Ca2GeO4 (Ama2); r2SCAN (remark: doubtful: the result may have an error that comes from the set-up or the analysis); mean first-shell distance ⟨R⟩ for the Ca site: 2.428 Å
Ca3CoO6 (C2/m); r2SCAN; mean first-shell distance ⟨R⟩ for the Ca site: 2.539 Å